{"formula": "quadruple perovskite HoCu3Mn4O12", "xc": "r2SCAN+U", "DOS at E_F [per eV per atom]": 0.14}
{"formula": "Rb3PbCr2Cl9", "sg": "C2", "xc": "HSE06", "calculated VBM–CBM gap [eV]": 2.44}
{"formula": "TlBa2AcO5", "sg": "Cmc2_1", "xc": "r2SCAN", "effective mass of holes in the a direction [m₀]": 1.4, "hole effective mass along c [m₀]": 3.4}
{"formula": "Y3RhPd2In2Sn", "sg": "Amm2", "xc": "r2SCAN", "plasma energy ħω_p [eV]": 3.31, "rms Fermi velocity ⟨v_F²⟩^(1/2) [×10⁵ m/s]": 3.52, "resistivity–mean free path product (ρλ) [×10⁻¹⁶ Ω m²]": 18.3, "ħω_p,min [eV]": 2.68, "ω_p,max [eV]": 4.15, "ρ_0λ along the best axis [×10⁻¹⁶ Ω m²]": 11.0}
{"formula": "ThCF", "sg": "C2/m", "xc": "HSE06", "calculated VBM–CBM gap [eV]": 0.00}
{"formula": "NaCeSn2Br8", "sg": "P2/m", "xc": "r2SCAN+U", "per-atom electron population of the occupied Ce(5d) states": 1.6, "per-atom electron population of the occupied Ce(4f) states": 1.2, "occupied Ce 4f band centre relative to the VBM [eV]": -0.11, "per-atom electron population of the occupied Sn(5s) states": 2.0, "occupied Sn 5s band centre relative to the VBM [eV]": -5.08, "per-atom electron population of the occupied Sn(5p) states": 1.4}
{"formula": "LaPd2SnBi", "sg": "P4/nmm", "xc": "r2SCAN", "E_f [eV per atom]": -0.80}
{"formula": "CeMnO(AsO4)", "sg": "C2/c", "xc": "r2SCAN+U", "electron effective mass [m₀]": 0.56}